Computed values

When the Cd_Ga–Fe_Ga complex in α-GaN (charge -1, spin 5/2, about Cs symmetry, nucleus: Ga with 4 N at 1.94 to 1.95 Å, 3.17 Å from the atom with the most spin, mean of 2 alike, the lower in isotropic coupling's size of 2 such) is calculated with DFT-HSE06, the quadrupole coupling eQVzz/h of ⁶⁹Ga is 2.52 MHz, the field-gradient asymmetry η is 0.81, the net spin on the atom (in its Voronoi cell) is 0.007 electrons, the net s spin on the atom (in its PAW sphere) is 0.002 electrons, the net p spin on the atom (in its PAW sphere) is 0.004 electrons and the net d spin on the atom (in its PAW sphere) is 0.003 electrons.

When the Be_Ga–Be_Ga complex in beta-Ga₂O₃ (C2/m) (charge -1, spin 1/2, on the Ga site with 4 O at a mean 1.84 Å and the Ga site with 4 O at a mean 1.84 Å, about Cs symmetry, nucleus: Ga with 6 O at 1.92 to 2.21 Å, 4.41 Å from the atom with the most spin, mean of 2 alike) is calculated with PBEsol on HSE06 geometries, the quadrupole coupling eQVzz/h of ⁶⁹Ga is 11.6 MHz and the net spin on the atom (in its Voronoi cell) is 0.000 electrons.

We ran r2SCAN on HSE06 geometries on the Zn_Ga–V_O complex in GaInO₄Zn (P2/m) (Ga and Zn ordered in rows, charge 0, spin 1/2, on the O site with 2 Ga and 2 Zn at a mean 1.99 Å, about Cs symmetry, nucleus: Ga with 5 O at 1.86 to 2.17 Å, 3.35 Å from the atom with the most spin, mean of 2 alike) (remark: this charge is never the stable one) and found that its quadrupole coupling eQVzz/h of ⁶⁹Ga is 10.0 MHz and its net spin on the atom (in its Voronoi cell) is 0.003 electrons.

When F on O's site next to Ga on Zr's site in monoclinic ZrO2 (P21/c) (charge -1, spin 1/2, on the O site with 3 Zr at a mean 2.09 Å, about C1 symmetry, nucleus: Ga with 3 O at 1.92 to 2.07 Å, part of the defect and with the most spin) is calculated with DD-PBE0 on HSE06 geometries (remark: this charge is never the stable one), the quadrupole coupling eQVzz/h of ⁶⁹Ga is -22.3 MHz and the net spin on the atom (in its Voronoi cell) is 0.482 electrons.

We ran PBEsol on HSE06 geometries on the Ga_Mg–Ti_Mg complex in MgO (Fm-3m) (charge -1, spin 1, about C2v symmetry, nucleus: Ga with 6 O at 2.18 to 2.43 Å, part of the defect, 2.74 Å from the atom with the most spin) and found that its quadrupole coupling eQVzz/h of ⁶⁹Ga is -11.3 MHz and its net spin on the atom (in its Voronoi cell) is 0.002 electrons.